We ran PBE0-D3(BJ) on r2SCAN+rVV10 geometries on the reaction Si-CH3 + CH3OH → Si-OCH3 + CH4 of one molecule with one Si-CH3 bond in hydrogenated amorphous silicon carbonitride (SiCN:H) with 39% H (modelled as Si36N22C28H54) (at one 1.87 Å bond picked as typical, with the attacked Si bonded to 1 N and 3 C, and the leaving C to 3 H and 1 Si at angles of 111°, 111° and 112° to the bond) (remark: the same calculation in r2SCAN+rVV10 missed its lab check on reaction energies; the glass is a bond-switching model) and found that its E(reacted glass) + E(gas-phase by-product) − E(pristine glass) − E(gas-phase reactant) is -1.24 eV. We ran optB88-vdW//rev-vdW-DF2 on the elementary step TiF₂(ads) + H(ads) → TiF(ads) + HF(ads) on the Al-terminated (110) surface of Al₃Ti (remark: this method puts whole depositions too far uphill) and found that its energy change of the surface reaction, each species adsorbed on its own is 2.19 eV. We ran ωB97M-V//r2SCAN+rVV10 on the reaction [C4H10O3P]* + Ru(tmm)(CO)3 → [C4H10O3P]Ru(tmm)(CO)2* + CO (Ru(tmm)(CO)3 = tricarbonyl(trimethylenemethane)ruthenium) at a full inhibitor layer of butylphosphonic acid (bound by BuPO3H2 + OH* → PC4H10O3* + H2O; 3.4 per nm²) on amorphous SiO₂ surface with an OH density of 4.1 nm⁻² (1.45 nm² supercell) (remark: not checked against measurements; one patch of a glass that a learned potential made; the slab has a lower form) and found that its energy change of reaction from isolated reactants to adsorbed products is 0.18 eV and its overall energy change of reaction from isolated reactants to isolated products is 0.49 eV. We ran RPBE//rev-vdW-DF2 on the surface reaction SiHCl₃_ads → SiCl₃_ads + H_ads on single-crystal Co(0001) (remark: not checked against measurements) and found that its energy change of the surface reaction, each species adsorbed on its own is -1.01 eV. When Co(CH₃N(CH₂)CH₂CH₂N(CH₃)CH₃)Cl₂* → CoCl₂* + CH₃N(CH₂)CH₂CH₂N(CH₃)CH₃* on CoSi(100) (mixed Co/Si termination) is calculated with optB88-vdW//rev-vdW-DF2 (remark: this method puts whole depositions too far uphill), the energy change of the surface reaction, each species adsorbed on its own is -0.36 eV. We ran optB88-vdW//r2SCAN+rVV10 on the reaction C4H9S* + H2 → BuSH + H* at a full inhibitor layer of butanethiol (bound by BuSH → C4H9S* + ½ H2; 5.7 per nm²) on pristine Ru(0001) (1.57 nm² supercell) (remark: r2SCAN+rVV10 missed its lab check on layers' densities and losses) and found that its energy change of reaction from isolated reactants to adsorbed products is 0.65 eV, its overall energy change of reaction from isolated reactants to isolated products is 1.74 eV and its energy required to desorb the gaseous product is 1.09 eV. When the decomposition HCO* → CH* + O* over Si-terminated PtSi(011), indexed with b < a < c is calculated with optB88-vdW//rev-vdW-DF2 (remark: not checked against measurements; the surface itself rearranges), the energy change of the surface reaction, each species adsorbed on its own is 0.01 eV. We ran rev-vdW-DF2//r2SCAN+rVV10 on the reaction Si-H* + Ru(EtCp)2 → Si-Ru(EtCp)* + EtCpH (Ru(EtCp)2 = bis(ethylcyclopentadienyl)ruthenium) on H/4H-SiC(0001) (one H on every first-layer Si) (0.98 nm² supercell) (remark: not checked against measurements; on the hexagonally stacked one of this polytype's two terraces) and found that its overall energy change of reaction from isolated reactants to isolated products is 1.48 eV. When the etch step *Ti + *OH + HBr(g) → *Ti-Br + H2O(g) (HBr turning OH into H2O, with its Br going to Ti; once the site has reacted with 1 HBr) on clean TiO₂-terminated (001) surface of tetragonal SrTiO₃ (1.21 nm² surface cell) is calculated with HSE06-D3(BJ)//r2SCAN+rVV10 (remark: not checked against measurements; the reference surface relaxed to a lower form), the ΔE_r from isolated reactants to desorbed products is -0.47 eV, the ΔE from separated reactants to adsorbed products, prior to desorption is -1.25 eV and the ΔE_des of the gaseous product is 0.78 eV. We ran r2SCAN+rVV10//rev-vdW-DF2 on the reaction Ti(CH₃)₂Cl₂* + H* → Ti(CH₃)Cl₂* + CH₄* on Al-terminated γ-TiAl(110) (remark: this method puts whole depositions too far uphill; the energy of spin polarization is rev-vdW-DF2's; the slab's lower magnetic state isn't used) and found that its energy change of the surface reaction, each species adsorbed on its own is 0.37 eV. When the reaction O-H* + MoOCl4 → O-MoOCl3* + HCl on model native oxide of W: a-WO₃, 4.1 OH nm⁻² (1.46 nm² supercell) is calculated with r2SCAN+rVV10 (remark: not checked against measurements; one patch of a glass that a learned potential made), the energy change of reaction from isolated reactants to adsorbed products is -0.56 eV, the overall energy change of reaction from isolated reactants to isolated products is -0.40 eV and the energy required to desorb the gaseous product is 0.17 eV. When the etch step *TiCl + *Cl → TiCl2(g) (the Ti is an adatom, and takes Cl from the terrace) on Ti(0001) with 0.8 Cl per nm² on its terrace (1.19 nm² cell) is calculated with r2SCAN+rVV10 (remark: not checked against measurements; r2SCAN+rVV10's magnetism here may be an artefact), the ΔE_rxn (to adsorbed products) is 0.13 eV and the ΔE_r to the lowest-energy adsorbed product found is 0.07 eV. We ran r2SCAN on r2SCAN+rVV10 geometries on the reaction Si-O + NH3 → Si-NH2 + H-O of one molecule with one Si-O bond in fluorosilicate glass (SiOF) with 7% F (modelled as Si36F8O68) (at one 1.63 Å bond picked for a low transition state and for a low product, with the attacked Si bonded to 4 O, and the leaving O to 2 Si at an angle of 123° to the bond) (remark: the same calculation in r2SCAN+rVV10 missed its lab check on reaction energies; the glass is a bond-switching model) and found that its energy of reaction from the separated gas molecule and glass, negative when energetically favored is 0.15 eV. When bond cleavage in MoNCl₂* yielding MoNCl* and Cl* on the Mo/N-terminated (001) facet of β-phase Mo₂N is calculated with RPBE//rev-vdW-DF2 (remark: this method puts whole depositions too far uphill), the energy change of the surface reaction, each species adsorbed on its own is -0.14 eV. When the reaction AsH2* → AsH* + H* (decomposition of an adsorbed fragment; the group's H moves to a surface Si atom that is two bonds from its site, and its As atom bonds to a surface Si atom that is two bonds from its site) at the two atoms of one dimer (Si-AsH2 and Si-H) on Si(001)-(2×1) with no spectator adsorbates around the reaction site (2.36 nm² surface cell) is calculated with rev-vdW-DF2//r2SCAN+rVV10 (remark: not checked against measurements; a bare dimer is flat rather than buckled in some state), the reaction energy for forming the product at the most favourable site found is -0.81 eV. When COH(ads) → CO(ads) + H(ads) on Al-terminated RuAl(100) is calculated with r2SCAN+rVV10//rev-vdW-DF2 (remark: not checked against measurements), the energy change of the surface reaction, each species adsorbed on its own is -0.85 eV. When SiFI(ads) → SiI(ads) + F(ads) on Si-terminated NiSi₂(111) is calculated with optB88-vdW//rev-vdW-DF2 (remark: not checked against measurements), the energy change of the surface reaction, each species adsorbed on its own is -0.32 eV. We ran r2SCAN+rVV10//rev-vdW-DF2 on the decomposition Ir(CH₂CHCH₂)* → Ir(CH₂CCH₂)* + H* over Si-terminated IrSi(011), indexed with b < a < c (remark: this method puts whole depositions too far uphill) and found that its energy change of the surface reaction, each species adsorbed on its own is 0.65 eV. When the etch step (*Si)2(*SiCl)GeCl + H(g) → (*Si)2GeHCl + *SiCl• (H• breaking the Ge-Si dimer bond, from the Ge side) on Si₀.₅Ge₀.₅(100)-2×1 capped with one Cl per dimer atom (Ge site with initial d(Ge–Cl) = 2.16 Å and d(Ge–Si) = 2.40, 2.41, 2.46 Å, 1.22 nm² supercell) is calculated with rev-vdW-DF2//r2SCAN+rVV10 (remark: not checked against measurements; one random arrangement of the alloy), the reaction energy from the separated reactants to the product, at the best site found is -1.23 eV. When the reaction PhPO3H2 → C6H6O3P* + H* (by C-H scission; PhPO3H2 = phenylphosphonic acid) on pristine Cu(111) (0.88 nm² supercell) is calculated with r2SCAN+rVV10 (remark: not checked against measurements), the energy change of reaction from isolated reactants to adsorbed products is -0.59 eV. When SiBrI₃(ads) → SiBrI₂(ads) + I(ads) on Si-terminated Mo₃Si(110) is calculated with optB88-vdW//rev-vdW-DF2 (remark: not checked against measurements), the energy change of the surface reaction, each species adsorbed on its own is -0.56 eV. We ran rev-vdW-DF2//r2SCAN+rVV10 on the etch step ClF3(g) → ClF (near the surface, with no covalent bond to it) + F (on 1 Hf and 1 O) + F (on 2 Hf) (ClF3 breaking its Cl-F bond) on unmodified (001) face of monoclinic-phase HfO₂ (1.06 nm² surface cell) (remark: not checked against measurements; the surface is metastable, as it has a lower form) and found that its product energy with respect to the separated reactants is -2.01 eV. When the decomposition CNH* → CN* + H* over Ni-terminated δ-Ni₂Si(100), indexed with b < a < c is calculated with RPBE//rev-vdW-DF2 (remark: not checked against measurements), the energy change of the surface reaction, each species adsorbed on its own is -0.15 eV. We ran rev-vdW-DF2//r2SCAN+rVV10 on the etch step *MoCl2 + *Cl → MoCl3(g) (the Mo is an adatom, and takes Cl from the terrace) on Mo(110) with 0.9×10¹⁴ Cl/cm² on its terrace (1.12 nm² surface cell) (remark: not checked against measurements) and found that its ΔE_r to the lowest-energy adsorbed product found is 0.71 eV.